Calculated properties

[DFT-LDA] Cd1 Hg3 Te4 (#160), under 0.5 GPa pressure (remark: without LO-TO splitting): ω_max(Γ) = 159 cm⁻¹
[GGA-PBEsol] Ag1 K1 Li1 Te4 V1 (#82), at the lattice parameters of KNaLiVTe4 (remark: without LO-TO splitting): ω_max(Γ) = 285 cm⁻¹